Q: What does r2SCAN+rVV10 give for vacant O site near the boundary between non-crystalline SiO2 and non-crystalline InGaZnO4 (model 2) (5.4 Å into the amorphous SiO2 from interface 1, total charge 0, reaction: Si-Si + a free H atom → Si• + H-Si, or a bridge of H) (remark: one path at one site in one model; the start was held apart, and is no minimum; not checked against measurements)?
A: The energy of the initial state relative to the neutral site alone and a free H atom is -0.05 eV.